{"formula": "amorphous SiO2 with 4.1 Si-CH3 per nm²", "case": "C atom (in C4F5; bonded to 2 F and C, and to C of the surface) of reacted hexafluorobutadiene (split into C5H3F5 (with CH3 from the slab, with no bond to the surface) and F (on Si)), coverage 0.69 per nm²", "xc": "PBEsol ΔSCF on r²SCAN+rVV10 geometries", "remark": "not checked against measurements; one small patch, and a learned potential made the glass; other products may be lower", "core-level C 1s binding-energy shift (relative to C bonded to 2 F and C in gaseous C4F6) [eV]": -0.41}
{"formula": "bare Mo(110)", "case": "C atom (in C8H10O2Ru; bonded to O and Ru, and to 3 Mo of the surface; one of 2 alike) of reacted tricarbonyl(2,3-dimethylbutadiene)ruthenium (split into C8H10O2Ru (on Mo) and CO (on Mo)), coverage 0.89 per nm²", "xc": "r²SCAN ΔSCF on r²SCAN+rVV10 geometries", "remark": "not checked against measurements; other products may be lower", "core-level C 1s binding-energy shift (relative to C bonded to O and Ru in gaseous Ru(dmbd)(CO)3, after adding the adsorbate-free surface's work function) [eV]": -3.88, "initial-state part of the C 1s shift (relative to C bonded to O and Ru in gaseous Ru(dmbd)(CO)3, after adding the adsorbate-free surface's work function) [eV]": -0.37, "final-state (screening) part of the C 1s shift (relative to C bonded to O and Ru in gaseous Ru(dmbd)(CO)3, after adding the adsorbate-free surface's work function) [eV]": -3.51}
{"formula": "4H-CSi", "case": "vacancy–arsenic defect pair (V_C–As_Si), 4H polytype, charge +1, on the C site with 4 Si at 1.88 to 1.90 Å and the Si site with 4 C at 1.89 to 1.90 Å, atom: C with 3 Si at 1.86 to 1.88 Å and 1 As at 1.97 Å, 2.0 Å from the defect", "xc": "HSE06 ΔSCF on r²SCAN geometries", "remark": "such values missed their lab check", "core-level C 1s binding-energy shift (relative to the same site in the perfect crystal) [eV]": 0.57, "core-level C 1s binding-energy shift (relative to the mean over C's sites in the perfect crystal) [eV]": 0.59}
{"formula": "O(2×2)/Ru(0001) surface with hcp-site O at 1/4 ML coverage", "case": "C atom (bonded to 3 H and C) of intact adsorbed EtCOOH, coverage 0.99 per nm²", "xc": "RPBE ΔSCF on r²SCAN+rVV10 geometries", "remark": "not checked against measurements; the hole is probably overscreened in this small cell", "core-level C 1s binding-energy shift (relative to C bonded to 3 H and C in gaseous EtCOOH, after adding the adsorbate-free surface's work function) [eV]": -0.66}